Computed values

| formula | space group | theory | density [g/cm3] | mean distance to the closest neighbouring atom [Å] | unit-cell parameter a [Å] | lattice parameter c [Å] | average Ca-site bond length (6 nearest neighbors) [Å] |
|---|---|---|---|---|---|---|---|
| Ca2SSe | R-3m, #166 | r²SCAN | 3.215 | 2.895 | 4.117 | 20.19 | 2.912 |